Task: estimate the PET-MAD-S 1.6 (machine-learned potential) result for SbAl4N2As3 (I-4m2).
Answer: lowest q = 0 optical phonon frequency ν_opt (minus sign if imaginary) -34.46 cm-1